| Compound | Case | Method | Remark | Gibbs energy of the first transition state relative to the separated reactants (Hf-O forms, 25 °C) [kJ/mol] | Gibbs energy of the second transition state relative to the separated reactants (H transfer, 25 °C) [kJ/mol] | Gibbs energy of the second intermediate relative to the separated reactants (with the bond whole and a new group other than water on the metal, 25 °C) [kJ/mol] | Gibbs energy of the third transition state relative to the separated reactants (Hf-O breaks, 25 °C) [kJ/mol] |
|---|---|---|---|---|---|---|---|
| aqueous-phase Hf–O bond breaking by H$_3$PO$_4$ in the Hf(OH)$_3$-OTi(OH)$_3$ cluster modelling doped or mixed-composition HfO$_2$ | pathway with the entering group first bound to the metal, at 1 M etchant with 3 more explicit waters | ωB97M-V/SMD//B3LYP-D4 | this method missed its lab check; includes the metal's uptake of water; the metal may hold too few waters; forms with a further bridge, which can be much lower, were left out | -47.0 | -67.4 | -97.4 | -39.2 |